{"formula": "BaMnF6", "sg": "R-3", "xc": "r2SCAN+U", "C15 [GPa]": 12.9}